Compound; Space group; Method; 11 component of the elastic stiffness tensor in Voigt notation [GPa]; 12 component of the elastic stiffness tensor in Voigt notation [GPa]; 13 component of the elastic stiffness tensor in Voigt notation [GPa]; 22 component of the elastic stiffness tensor in Voigt notation [GPa]; 23 component of the elastic stiffness tensor in Voigt notation [GPa]; 33 component of the elastic stiffness tensor in Voigt notation [GPa]
RuRh2Pt6; C2/m; r²SCAN; 388; 207; 181; 367; 203; 394
Y2SiB3; Fmmm; r²SCAN; 359; 65.1; 35.8; 266; 69.1; 355